Computed values

compound	space group	method	ρ × λ (worst axis) [×10⁻¹⁶ Ω m²]
monoclinic La2In5Bi5	C2/m, no. 12	r²SCAN+rVV10	55.6